DFT results

| Compound | System | Functional | DOS near E_F (about ±0.2 eV) [states/eV per atom] |
|---|---|---|---|
| (001) MnP-type platinum monosilicide surface | 11.8-Å-thick slab | GGA-PBE | 0.280 |